Simulation summary

1. CaNiSiGe₂(100) slab in I4mm, film thickness 4.2 Å: vdW-DF-cx density of states N(E) averaged over approximately EF ± 0.2 eV 0.679 states/eV per atom
2. BaAgSi, (112̄0)-cut slab, ca. 11 Å thick, in the ordered crystal's own setting, outermost Ag sites occupied by Zn: vdW-DF3-opt1 E_vac − EF 3.3 eV
3. CoAg₃Cu₂ in P3m1: EAM (force field) (remark: without LO-TO splitting) highest phonon wavenumber at q = 0 (without LO–TO splitting) 251 1/cm
4. BaIr₂BAs(100) slab in I4mm, film thickness 7.9 Å: DFT-r2SCAN average nearest-neighbor distance ⟨dNN⟩ 2.365 Å, slab thickness between the outermost nuclei 7.003 Å, shortest nearest-neighbor distance 2.004 Å
5. CaSb₂O₄ in C2/m: DFT-PBEsol volume per atom 16 Å3/atom
6. LiVF₆ in C2/m: HISS theoretical band gap Eg 5.8 eV
7. Mg₂MnCl₆ in C2/m: HISS (remark: doubtful) electron band mass 1.35 m_0
8. tetragonal scheelite BiVO4 in I41/a, Re substituting for V, 1 in 4: HLE17 total spin moment per cell 0.000 Bohr magnetons, largest atomic spin magnetic moment 0.413 Bohr magnetons
9. ZrNb₃C₂N₂(110) slab in P4/mmm, film thickness 6.7 Å: DFT-r2SCAN average nearest-neighbor distance ⟨dNN⟩ 2.160 Å, slab thickness between the outermost nuclei 4.756 Å, shortest nearest-neighbor distance 2.013 Å
10. Mn₄FeAl₅ in P4/mmm: PBEsol+DMFT long-time d-shell moment in the paramagnet (maximum over sites) 2.269 Bohr magnetons, instantaneous d-shell moment (maximum over sites) 2.766 Bohr magnetons
11. LaYBi in I4/mmm, Sr(La) center, 1 of 10 replaced: DFT-HSE06 substitutional energy 0.7 eV
12. NiPt3S4 in Fmmm: DFT (LDA) (remark: doubtful: it includes the strain energy of another functional's geometry) enthalpy of formation -0.5 eV/atom
13. LaGa₂Al₂ in I4/mmm, Lu(La) center, 1 of 9 replaced: TM (remark: doubtful: it includes the strain energy of another functional's geometry) substitutional energy 1.2 eV
14. Ca5Cu2Cd in Fmmm, Na substituting for Ca (9-fold site), 1 in 20: DFT-r2SCAN density of states N(E) averaged over approximately EF ± 0.4 eV 0.636 states/eV per atom
15. Pd2BiTe3 in P-3m1, As substituting for Bi, 1 in 6: r2SCAN+rVV10 density of states N(E) averaged over approximately EF ± 0.4 eV 0.450 states/eV per atom
16. InGaAl3P5 in Cm, neutral H interstitial, 30-atom cell: DFT-r2SCAN largest displacement of a host atom 0.326 Å
17. Sn2Ge11Si3 in Pm: BEEF-vdW theoretical E_gap (HOMO-LUMO) 0.000 eV
18. antiperovskite Cr3GaN in Pm-3m, P substituting for N, 1 in 8: DFT-r2SCAN density of states N(E) averaged over approximately EF ± 0.4 eV 0.944 states/eV per atom
19. Ru₂NiCu in P4/mmm, Ru(Cu)⁰ center, vs. pure elements, 36 atoms/cell: MACE-MPA-0 (machine-learned potential) ΔEf -0.4 eV
20. Y2NiGe3 in P6/mmm: SCAN+rVV10 density of states N(E) averaged over approximately EF ± 0.4 eV 0.351 states/eV per atom
21. In₄BSb₅ in Cm, Cd(In) center (site 1 of 2), 1 of 12 replaced: DFT (LDA) density of states N(E) averaged over approximately EF ± 0.4 eV 0.201 states/eV per atom
22. FrNa2SbS4 in I-42m, (100) surface, 11.0 Å film: DFT-r2SCAN γ_surf 0.3 J/m²
23. Zr2Ti3Ni2 in C2/m, (110) surface, 14.3 Å film: DFT-HSE06 density of states N(E) averaged over approximately EF ± 0.2 eV 0.680 states/eV per atom
24. Sr₂MgS₃ in P3̄m1: r2SCAN+D3(BJ) volume per atom 24 Å3/atom